## Sr2Cu3Al6 (#189), (10-10) facet, t_film = 20.1 Å
r2SCAN+D3(BJ)-ATM results
γ_surf: 1.06 J m-2